Within HSE06 hybrid DFT, a tetragonal EuCoGe3(100) slab (I4mm) (d_slab = 4.2 Å) (remark: doubtful) is found to have a net magnetic moment μ of 1.75 μB/atom. a hexagonal VIr3(0001) slab (P63/mmc) (d_slab = 8.6 Å) was studied in MS-B86bl (remark: doubtful: it includes the strain energy of another functional's geometry), where its specific surface energy equals 2.90 J m-2. orthorhombic ordered Ga0.2Al0.8N (Immm) was studied in r2SCAN meta-GGA, where its theoretical band gap equals 3.79 eV. Within r2SCAN+D3(BJ)-ATM+SOC, a neutral vacancy on the N sublattice (site 4 of 4) in triclinic Zr4VCN4 (P1) (30-atom host supercell, chemical potentials taken from the elemental phases) (remark: doubtful: it includes the strain energy of another functional's geometry) is found to have an E_f of 3.67 eV. Within DFT (PBEsol), hexagonal ordered W0.5Mo0.5Ge (P-6m2) is found to have a D(E) averaged from about 0.2 eV below to about 0.2 eV above EF of 0.335 states/eV per atom, a mean Fermi velocity ⟨vF⟩ of 4.265 10⁵ m/s, a polycrystalline shear modulus in the Voigt-Reuss-Hill approximation of 102.8 GPa, a Young's modulus E in the Hill approximation of 264.3 GPa, an elastic constant C11 of 273.9 GPa and an elastic constant C12 of 120.0 GPa. Within DFT (PBEsol), tetragonal ZnSnSb2 (I-42d) is found to have a theoretical E_LUMO − E_HOMO of 0.000 eV. A N atom occupying a C lattice site in hexagonal TiTaAlC (P-6m2) (substitution level 1/8) was studied in r2SCAN meta-GGA, where its D(E) averaged from about 0.4 eV below to about 0.4 eV above EF equals 0.336 states/eV per atom. A neutral Rh-on-Co antisite in RhCo2 (Fd-3m) (24-atom cell, Co-rich) was studied in HSE06 hybrid DFT (remark: doubtful: it includes the strain energy of another functional's geometry), where its E_f equals 1.38 eV. Within DFT (PBEsol), tetragonal YTi2Co2 (I4/mmm) is found to have a bulk modulus B0 of 131 GPa. Within PET-OMAD-S (machine-learned potential), rhombohedral Sr3LiAu2Sn3 (R32) is found to have a volume per atom of 26.2 Å3/atom. Within r2SCAN meta-GGA, a Te atom occupying a P lattice site (site 2 of 2) in orthorhombic MgP2 (Pna21) (substitution level 1/16) is found to have a lattice parameter a of 9.968 Å, a unit-cell edge length b of 5.361 Å, a unit cell dimension c of 5.335 Å, an average nearest-neighbor distance at the 2-coordinate dopant site of 2.663 Å and a per-atom volume change ΔV/V0 of 2.800 %. Within HSE06 hybrid DFT, an orthorhombic Au2Zn3(100) slab (Fdd2) (d_slab = 6.9 Å) is found to have a theoretical band gap of 0.00 eV. orthorhombic ordered CdSe0.4Te0.6 (Imm2) was studied in DFT (PBEsol), where its formation enthalpy equals -0.45 eV per atom. VMoMnFeAl (R3m) was studied in r2SCAN+rVV10, where its D(E) averaged from about 0.4 eV below to about 0.4 eV above EF equals 0.546 states/eV per atom. Within r2SCAN meta-GGA, a tetragonal CoPtCu2(100) slab (I4/mmm) (d_slab = 3.6 Å) is found to have a specific surface energy of 1.84 J m-2. A neutral vacancy on the Pd sublattice (next to 10 Au and 2 Pd) in monoclinic Pd3Au7 (C2/m) (gold-rich, 30 atoms/cell) was studied in r2SCAN meta-GGA, where its E_f equals 0.59 eV.